Within r²SCAN+rVV10, the ligand transfer O* + NbCl5 → O-NbCl4* + Cl*, which hands Cl to a top Al atom (originally bonded to 3 O) on amorphous Al₂O₃ at zero adsorbate coverage (1.11 nm² cell) (remark: one patch of a glass that a learned potential made) is found to have a r(Cl-Al) at the TS, bond formed of 2.14 Å, a r(Nb-O) at the TS, bond formed of 2.73 Å, a niobium-chlorine distance in the transition-state geometry, for the bond that breaks of 3.38 Å and a lower limit of the imaginary vibrational frequency at the transition state of 43 cm^-1.